Computed values

bare Cu(111), ordered monolayer of the amine C10H6F17N (R-NH2 → RNH2*, R = 1H,1H,2H,2H-perfluorodecyl), 3.64 molecules per nm², 2 per cell
functional: BEEF-vdW on rev-vdW-DF2 geometries
remark: not checked against measurements
reaction energy per molecule relative to the uncoated surface and gas-phase molecules (negative = favorable): -1.17 eV
WF of the uncoated surface: 4.97 eV